At the r2SCAN level, the (10-10) surface of SrMg5 (space group P6/mmm) (remark: on the SrMg side of (10−10), next to Mg and Sr) shows a DFT-r2SCAN energy of side-by-side H2 dissociation products of -0.80 eV.